Calculated properties

compound  space group  system  method  remark  surface energy per unit area [J/m²]  expt.
Ge₂TaZr₂(101) slab  P4/mbm  thickness t = 9.9 Å  N12  doubtful: it includes the strain energy of another functional's geometry  2.49  -
Ni₃Rh(111) slab  Pm3̄m  thickness t = 4.1 Å  vdW-DF-cx  doubtful: it includes the strain energy of another functional's geometry  2.59  -
full-Heusler GeMn₂Ti(110) slab  -  thickness t = 4.1 Å  DFT (PBEsol)  doubtful  2.10  -
KBaSb  F-43m  (110) surface, 14.4 Å film  DFT-LDA  doubtful: it includes the strain energy of another functional's geometry  0.39  -
ordered PbSnS₀.₅Se₁.₅(110) slab  P4mm  thickness t = 11.9 Å  DFT-LDA  doubtful: it includes the strain energy of another functional's geometry  0.35  -
MnPd₄Ti₃(110) slab  P4/mmm  thickness t = 4.4 Å  PET-OMat-S (machine-learned potential)  -  1.61  -
Co₃Ni(100) slab  I4/mmm  thickness t = 3.5 Å  r2SCAN meta-GGA  -  2.47  -
Ga₃PdSr₂(112̄0) slab  P6̄m2  thickness t = 8.7 Å  DFT-LDA  doubtful: it includes the strain energy of another functional's geometry  1.04  -
Pd₄W(001) slab  I4/m  thickness t = 9.6 Å  HSE06 hybrid DFT  doubtful: it includes the strain energy of another functional's geometry  2.16  -
TlInF3  C2/m  (110) surface, 4.2 Å film  DFT (PBEsol)  -  0.19  -
SrS3  Aea2  (100) surface, 13.5 Å film  DFT-LDA  doubtful: it includes the strain energy of another functional's geometry  0.39  -
NbAlC  P4/nmm  (110) surface, 6.6 Å film  r2SCAN meta-GGA  -  1.10  -
AsIn₃S₂(010) slab  Immm  thickness t = 11.1 Å  HSE06 hybrid DFT  doubtful: it includes the strain energy of another functional's geometry  0.21  -
Mg3Ir2PtIn3  P-62m  (10-10) surface, 19.7 Å film  PET-OMat-S (machine-learned potential)  -  1.00  -
Al₃CoNi₂Zr₃(101̄0) slab  P6̄2m  thickness t = 5.9 Å  PET-OMat-S (machine-learned potential)  -  1.91  -
AlPdTiZn(110) slab  F4̄3m  thickness t = 8.7 Å  r2SCAN meta-GGA  -  1.42  -
PdPtTe₄(110) slab  C2/m  thickness t = 7.9 Å  r2SCAN+D3(BJ)  doubtful: it includes the strain energy of another functional's geometry  0.86  -
SiC  Amm2  (010) surface, 15.7 Å film  Tersoff (force field)  doubtful: the reference from which the result counts may be unsound  0.47  SiC (phase not stated): mean surface energy 2.8 J/m² (ceramic)
Zr3Co2PtAl3  P-62m  (10-10) surface, 18.0 Å film  DFT (PBEsol)  -  2.31  -
FePt2Ni8  C2/m  (100) surface, 6.2 Å film  HISS  doubtful: it includes the strain energy of another functional's geometry  1.73  -
AgCu4Zn5  P4/mmm  (110) surface, 8.1 Å film  r2SCAN meta-GGA  -  1.30  -
BaCuAs  I41md  (100) surface, 4.4 Å film  optPBE-vdW  doubtful: it includes the strain energy of another functional's geometry  0.76  -
CoSc₅(110) slab  C2/m  thickness t = 12.4 Å  r2SCAN meta-GGA  -  1.52  -
In₂MgPdPt₂Zr₃(010) slab  Amm2  thickness t = 19.6 Å  r2SCAN+SOC  doubtful: it includes the strain energy of another functional's geometry  1.76  -